Simulation summary

oxygen interstitial close to the amorphous HfO2/amorphous Al2O3 interface, d = 1.5 Å from interface 1 into a-Al2O3, bonding: 2 O (q = +2), 2 Al + 1 Hf (q = -2) by HSE06 hybrid DFT (remark: one site in one model) => net spin moment of the cell at charge +2 0.00 Bohr magnetons, O–O bond length, the shortest bond of the O atom, in charge state +2 1.379 Å, IAO atomic charge of O for the defect in charge state +2 0.02 e
beta-Ga2O3 (#12), beryllium–lithium complex (Be_{Ga}–Li_{Ga}), q = -2, S = 1/2, 4-fold and 6-fold coordinated Ga sites with mean O–Ga distances of 1.84 and 2.00 Å, approximate C1 symmetry by DD-PBE0 on HSE06 geometries => sum of Be atomic spin populations -0.01 electrons, sum of Ga atomic spin populations -0.01 electrons, sum of Li atomic spin populations 0.00 electrons, sum of O atomic spin populations 1.02 electrons
the reaction MoH2(EtCp)2* → MoH2(EtCp)* + (EtCp)* on Mo(110) precovered with 9.1 O per nm², 1.75 nm² cell by harmonic transition-state theory on optB88-vdW//rev-vdW-DF2 (remark: the same calculation in rev-vdW-DF2 missed its lab check on clean surfaces' barriers; may be too fast, as any rise to the separated fragments isn't counted) => log10 of the reactive uptake coefficient at 300 °C, excluding site blocking by the layer 0.0
a-GeSe2, reaction Ge-Se + HF → Ge-F + H-Se of one molecule with one Ge-Se bond, scissile bond of 2.4 Å chosen to give a low-energy product, attacked Ge center 4-fold coordinated by Se, departing Se 2-fold by Ge with a bond angle of 79° by PBE0-D3(BJ) on r²SCAN+rVV10 geometries (remark: the same calculation in r2SCAN+rVV10 missed its lab check on reaction energies; a learned potential made the glass) => overall reaction energy from the free gas molecule and guest-free glass to the product (negative if downhill) -0.10 eV
gaseous GaClI, name: chloroiodogallium by binary-encounter-Bethe (BEB) theory on G0W0 levels//ωB97X-D3(BJ) (remark: not checked against measurements) => total electron impact ionisation cross-section at 70 eV 11.9 Å², total electron impact ionisation cross-section at 100 eV 11.2 Å², total electron impact ionisation cross-section at 200 eV 8.55 Å², total electron impact ionisation cross-section at 500 eV 5.03 Å², total electron impact ionisation cross-section at 1000 eV 3.10 Å²
zinc-blende GaP, osmium substituting for gallium (Os_{Ga}), total magnetic moment 0 μB for q = +1 and 1 μB for q = 0 by HSE06 hybrid DFT (remark: such barriers missed their lab check, and real ones can be far lower) => activation barrier for capture of an electron at charge +1, Marcus model 1.50 eV, classical hole capture barrier at charge 0 from the configuration coordinate diagram 0.99 eV, Marcus hole-capture barrier, q = 0 0.77 eV
third transition state in the aqueous cleavage of the Si-C bond of SiF3-C6H5 (a cluster model of a low-k film, as made or after a plasma) by HF2⁻, 3 further explicit waters, etchant at 1 mol/L, associative path; at this point: Si-C breaks and H transfer by ωB97M-V/SMD//B3LYP-D4 => Si(central)–C(leaving) Wiberg index 0.41, intrinsic atomic orbital (IAO) charge on the Si center 1.96 e, leaving C atom charge (IAO) -0.47 e
NbAl3 (#139), vacancy-mediated tungsten diffusion, starting from an W_Al–V_Al pair, whose minimum-energy arrangement puts W on the Nb sublattice by r2SCAN meta-GGA (remark: this method missed its lab check; an upper bound) => activation energy of diffusion at a fixed vacancy concentration 0.70 eV
ordered Hf0.5Zr0.5O2 (#7), gold substituting for hafnium (Au_{Hf}), polar orthorhombic phase, Hf and Zr in alternate (001) planes, charge 0, spin 1/2, about C1 symmetry, nucleus: Zr with 7 O at 2.02 to 2.26 Å, 2.13 Å from the atom with the most spin by PBEsol on HSE06 geometries (remark: hardly checked against measurements for such a metal; the isotropic part is numerically unsure by about 3 MHz; the isotropic part lacks core polarization) => ⁹¹Zr isotropic hyperfine coupling constant 5.88 MHz
the transition state of the gas-phase oxidative addition Pt(CH3)2(cod) + H2S → PtH(CH3)2(cod)(SH), singlet path; cod: 1,5-cyclooctadiene by ωB97X-D3(BJ) => breaking S–H bond length 1.59 Å, Mayer bond order of the breaking S–H bond 0.52, forming Pt–S bond length 2.46 Å, Mayer bond order of the incipient Pt···S bond 0.58, forming Pt–H bond length 1.67 Å, Mayer bond order of the incipient Pt···H bond 0.48
interstitial O in amorphous InGaZnO4 (cooling rate of 270 × 10¹² K/s), at a site where it rests at charge 0 as a peroxide ion, with O bonded to Zn at 2.00 Å, In at 2.09 Å, and O bonded to In at 2.12 Å, Zn at 2.27 Å, Zn at 2.32 Å by HSE06 hybrid DFT (remark: a learned potential made the glass; not checked against measurements, and a related check on crystals missed; one site in one model; includes a lasting rearrangement of the glass) => (0/2−) charge transition level above the VBM 0.97 eV
a shorted capacitor of polar (Pca21) HfO2 (001) between W(110) electrodes, 8 cation planes thick, bcc W strained to fit the film, abrupt single-domain model, polarization counted from cubic fluorite, with 1 O removed for each outermost cation at its top interface, polarized toward the top interface, at the interface that the polarization points toward by r²SCAN+rVV10 (remark: not checked against measurements; the film reconstructed here) => density of atomic contacts across the interface between film-side Hf and electrode-side W 31.8 per nm², minimum distance between Hf in the film and W in the electrode 2.67 Å, average Hf–W contact length (Hf in the film, W in the electrode) 3.18 Å